DFT results

With DFT (r2SCAN), we obtain for rhombohedral AgCl3K (space group R-3c) (started as R-3c) a formation energy from the elements of -1.25 eV/atom.

With hybrid DFT (HSE06), we obtain for orthorhombic Cd6Pb2SSe4Te3 (space group Fmm2) a formation energy from the elements of -0.57 eV/atom.